Calculated properties

Q: What does PBE give for a neutral N vacancy in Ge3N4 (space group I-43d) (28-atom cell) (remark: doubtful)?
A: The total magnetic moment per cell is 0.099 μB and the highest spin magnetic moment among all atomic sites is 0.004 μB.

Task: estimate the r²SCAN+rVV10 result for xenotime yttrium phosphate(110) surface (7.3 Å thick layer).
Answer: EA 2.37 eV

Task: estimate the PBE result for the (001) surface of HfSn (space group P213) (5.6 Å film).
Answer: N(E) within ~0.2 eV of EF 0.483 states/eV per atom

Q: What does PBEsol give for C54-titanium disilicide(100) surface (6.0 Å thick layer)?
A: The nearest-neighbor distance averaged over all atoms is 2.469 Å, the height difference between the highest and lowest nuclei in the film is 4.678 Å and the closest atom–atom distance is 2.433 Å.

Q: What does PBEsol give for CaH₄Pb(100) surface (space group No. 31) (7.2 Å thick layer)?
A: The VBM depth below vacuum is 4.21 eV.

Task: estimate the PBEsol result for LiS₃Te₂Y₃ (space group No. 189).
Answer: mass density 3.073 g cm⁻³, nearest-neighbor distance averaged over all atoms 2.539 Å, a 9.554 Å, unit-cell parameter c 4.272 Å and average distance between Te and its 3 nearest neighbours 2.962 Å

Q: What does PBE+D3(BJ) give for a two-dimensional (2D) nanosheet of SSeSn (space group No. 8) (2 layers thick)?
A: The cleavage energy is 0.35 J/m².

Task: estimate the PBEsol result for C₃PbSi₂ (space group No. 186).
Answer: a 3.277 Å and unit-cell parameter c 16.39 Å